Computed values

Compound & Symmetry & Theory & Result \\
\hline
ZrAl6 & Cmmm & DFT (PBEsol) & formation energy -0.3 eV/atom \\
ZrTiPd2 & Pmmn & DFT (r2SCAN) & density 8.35 g/cm³; energy above competing phases 75 meV/atom; cohesive energy 5.21 eV/atom; states at Fermi level 0.53 per eV per atom \\